Calculated properties

## cubic ordered Ni3Si0.5Ge0.5 in #225, periodic 1/1 multilayer
PBEsol results
density of electronic states g(E) within roughly 0.4 eV on either side of the Fermi level: 0.654 states/eV per atom

## tetragonal ordered PbSe0.5S0.5 in #123, periodic 1/1 multilayer
r2SCAN results
bulk modulus B: 54 GPa

## Cs2MnCdBr6 in P-3m1, 1 + 1 superlattice
SOGGA results
total magnetic moment per atom: 0.50 Bohr magnetons per atom

## cubic Mg3Pt in #221
r2SCAN results
density of electronic states g(E) within roughly 0.4 eV on either side of the Fermi level: 0.324 states/eV per atom